Q: What does r²SCAN give for KPt2Be2 [#139]?
A: The ΔEf is -0.25 eV/atom.

Q: What does r²SCAN give for NaBaFeH7 [#20]?
A: The ρ is 3.26 g cm⁻³, the signed distance to the hull of all other phases (positive above) is -2 meV atom⁻¹ and the cohesive energy is 2.74 eV/atom.

Task: estimate the HSE result for Rb2Br3ClF2 [#129].
Answer: theoretical minimum direct energy gap 3.36 eV

Q: What does r²SCAN give for Ba2CaGa6 [#191]?
A: The magnetization M is 0.00 μB per atom.